bare m-ZrO₂(-111), reaction Sn(NMe2)4 → Sn(NMe2)3* + NMe2* (dissociative adsorption), in-plane supercell area of 1.33 nm² by r²SCAN+rVV10 → product bond length r(Sn–O) for the newly formed bond 2.37 Å, product bond length r(N–Zr) for the newly formed bond 2.16 Å